{"compound": "hfac (hexafluoroacetylacetonate) H-loss step Ir(hfac)(CO)2* → Ir(CF3C(O)CC(CF3)O)(CO)2* + H* on Ir(211) precovered with 7.7 O per nm²", "system": "1.82 nm² cell, hfac: hexafluoroacetylacetonate", "method": "harmonic transition-state theory on RPBE//rev-vdW-DF2", "remark": "the barrier may be far too high, as the path may not begin at the reactant's lowest pose; may be too fast, as any rise to the separated fragments isn't counted; the reactant is unbound in this method, so this means little", "log10 of the forward rate constant in s⁻¹ at 200 °C": -27.3, "log10 of the forward rate constant in s⁻¹ at 300 °C": -20.4, "log10 of the forward rate constant in s⁻¹ at 400 °C": -15.5}
{"compound": "dissociation of adsorbed HCHO into HCO* and H* on Rh(111) bearing 1.3 hexafluoroacetylacetonate per nm²", "system": "1.57 nm² cell, hfac: hexafluoroacetylacetonate", "method": "harmonic transition-state theory on RPBE//rev-vdW-DF2", "log10 of the forward rate constant in s⁻¹ at 200 °C": 13.0, "log10 of the forward rate constant in s⁻¹ at 300 °C": 13.1, "log10 of the forward rate constant in s⁻¹ at 400 °C": 13.1, "log10(k_rev/s⁻¹) at 300 °C, per site at unit coverages": 7.6}